Computed values

A zinc-for-silicon substitution in A15 trivanadium silicide [Pm-3n] (doped with 25% zinc) was studied in PW91 (remark: doubtful), where its density of states within about 0.4 eV of the Fermi level equals 1.267 states/eV per atom.

Within rev-vdW-DF2, rhombohedral ordered Sn0.25Si0.25Ge0.5 [R3m] is found to have a density of states within about 0.4 eV of the Fermi level of 0.084 states/eV per atom.

Within DFT (PBE), orthorhombic Ta3CN2 [Ama2] is found to have a density of states within about 0.4 eV of the Fermi level of 0.223 states/eV per atom.

Within r²SCAN+rVV10, a sulfur-for-nitrogen substitution (site 6 of 6) in trigonal Hf2ZrTa3N6 [P3m1] (1 of 24 replaced) is found to have a density of states within about 0.4 eV of the Fermi level of 0.285 states/eV per atom.

A phosphorus-for-tin substitution in trigonal SnGe4Si [P3m1] (1 of 4 replaced) was studied in DFT (PBEsol) (remark: doubtful), where its density of states within about 0.4 eV of the Fermi level equals 0.154 states/eV per atom.

Within LAK, a phosphorus-for-nitrogen substitution in hexagonal TaN (tantalum(III) nitride) [P63/mmc] (1 of 18 replaced) is found to have a density of states within about 0.4 eV of the Fermi level of 0.139 states/eV per atom.

Within r²SCAN+rVV10, a neutral vacant titanium site in trigonal Hf2TiC3 [P-3m1] (simulation box of 24 atoms) is found to have a density of states within about 0.4 eV of the Fermi level of 0.266 states/eV per atom.

A neutral Si vacancy (next to 9 Si, 3 Ti and 2 Zr) in ZrTiSi4 [F222] (36-atom cell) was studied in DFT (PBE), where its density of states within about 0.4 eV of the Fermi level equals 0.451 states/eV per atom.

Within DFT (PBE), a neutral vacant ruthenium site in ThCr2Si2-type BaRu2As2 [I4/mmm] (simulation box of 25 atoms) is found to have a density of states within about 0.4 eV of the Fermi level of 0.482 states/eV per atom.

Within DFT (PBE), a neutral vacant nitrogen site (next to 3 Ti and 3 Zr) in trigonal CrTiZrN3 [P3m1] (simulation box of 24 atoms) is found to have a density of states within about 0.4 eV of the Fermi level of 0.415 states/eV per atom, a spin polarisation near the Fermi level of -1.57 %, a net spin moment of the cell of 8.768 μB and a largest spin moment on one atom of 2.348 μB.

Within optB86b-vdW, the neutral boron interstitial in C54-titanium disilicide (simulation box of 36 atoms) is found to have a density of states within about 0.4 eV of the Fermi level of 0.311 states/eV per atom.

Within DFT (PBE), a neutral vacant hafnium site in tetragonal HfTa2NbC4 [I4/mmm] (simulation box of 32 atoms) is found to have a density of states within about 0.4 eV of the Fermi level of 0.265 states/eV per atom.

An aluminum-for-platinum substitution in trigonal PtSeTe [P3m1] (1 of 9 replaced) was studied in rev-vdW-DF2, where its density of states within about 0.4 eV of the Fermi level equals 0.309 states/eV per atom.

cubic LaB6 (lanthanum hexaboride) [Pm-3m] was studied in LAK, where its density of states within about 0.4 eV of the Fermi level equals 0.125 states/eV per atom.

tetragonal MoFeGa2Ge2 [P-4m2] was studied in DFT (r2SCAN), where its density of states within about 0.4 eV of the Fermi level equals 0.351 states/eV per atom, its spin polarisation near the Fermi level equals -40.50 % and its largest spin moment on one atom equals 2.171 μB.

Within DFT (PBEsol), tetragonal WCrO4 [P-421m] (remark: doubtful: the average over energy may be far from the value at the Fermi level itself, and can even change the other way) is found to have a density of states within about 0.4 eV of the Fermi level of 0.174 states/eV per atom.

A phosphorus-for-tellurium substitution (next to 3 Sc) in rhombohedral ScSbSeTe2 [R3m] (1 of 14 replaced) was studied in DFT-LDA (remark: doubtful), where its density of states within about 0.4 eV of the Fermi level equals 0.118 states/eV per atom.

A neutral vacant selenium site (next to 3 W) in hexagonal WTaSe4 [P-6m2] (simulation box of 24 atoms) was studied in rev-vdW-DF2 (remark: doubtful), where its density of states within about 0.4 eV of the Fermi level equals 0.444 states/eV per atom.

Within DFT-LDA, tetragonal TiNbN2 [P4/mmm] is found to have a density of states within about 0.4 eV of the Fermi level of 0.451 states/eV per atom.

Within DFT (PBE), a neutral titanium-on-molybdenum antisite in hexagonal TiMoN2 [P-6m2] (simulation box of 36 atoms) is found to have a density of states within about 0.4 eV of the Fermi level of 0.354 states/eV per atom.

orthorhombic PtCuAsS2 [Cmc21] was studied in optB88-vdW (remark: doubtful: the average over energy may be far from the value at the Fermi level itself, and can even change the other way), where its density of states within about 0.4 eV of the Fermi level equals 0.212 states/eV per atom.

A neutral Y vacancy in YGa2 [P6/mmm] (24-atom cell) was studied in DFT (PBEsol), where its density of states within about 0.4 eV of the Fermi level equals 0.491 states/eV per atom.

Within DFT (PBE), cubic MnW [Pm-3m] is found to have a density of states within about 0.4 eV of the Fermi level of 1.255 states/eV per atom, a spin polarisation near the Fermi level of 34.98 % and a largest spin moment on one atom of 0.406 μB.

Within WC, tetragonal Pd5InP [P4/mmm] is found to have a density of states within about 0.4 eV of the Fermi level of 0.219 states/eV per atom.

An indium-for-cadmium substitution in rhombohedral Li2MgAg4Cd [R-3m] (1 of 4 replaced) was studied in DFT (PBE), where its density of states within about 0.4 eV of the Fermi level equals 0.310 states/eV per atom.

Within DFT (PBE), a scandium-for-zirconium substitution in MgCu2-type ZrW2 (doped with 25% scandium) is found to have a density of states within about 0.4 eV of the Fermi level of 0.602 states/eV per atom.

HfZr5N6 [C2/m] was studied in DFT (r2SCAN), where its density of states within about 0.4 eV of the Fermi level equals 0.319 states/eV per atom.

Within DFT (PBEsol), a neutral copper-on-rhodium antisite (site 2 of 2) in rhombohedral CuRh2N2Cl2 [R3m] (simulation box of 28 atoms) is found to have a density of states within about 0.4 eV of the Fermi level of 0.502 states/eV per atom.

Within revPBE, tetragonal GaScPN [I-4m2] (remark: doubtful: the average over energy may be far from the value at the Fermi level itself, and can even change the other way) is found to have a density of states within about 0.4 eV of the Fermi level of 0.201 states/eV per atom.

rhombohedral Ti3VC2N2 [R3m] was studied in revPBE, where its density of states within about 0.4 eV of the Fermi level equals 0.405 states/eV per atom.

the (001) orthorhombic Sc2Pt surface [Pnma] (16.5 Å thick) was studied in DFT (PBE), where its density of states within about 0.4 eV of the Fermi level equals 1.062 states/eV per atom.

Within DFT-LDA, a nitrogen-for-oxygen substitution (site 2 of 4) in orthorhombic BaSrRu2O6 [Amm2] (1 of 18 replaced) is found to have a density of states within about 0.4 eV of the Fermi level of 0.557 states/eV per atom and a largest spin moment on one atom of 0.001 μB.